{"formula": "double perovskite LiLa2RuO6", "xc": "GGA-PBEsol", "photon energy at which the absorption coefficient reaches 10 μm⁻¹ [eV]": 1.894, "reflectance at 589 nm [%]": 32.59, "refractive index at 589 nm": 3.269, "imaginary part of the refractive index at 589 nm": 1.083, "refractive index at 193 nm": 2.296, "imaginary part of the refractive index at 193 nm": 1.321}
{"formula": "MnCo7", "sg": "P-6m2", "xc": "r2SCAN meta-GGA", "remark": "doubtful", "atomic volume [Å³/atom]": 11.1}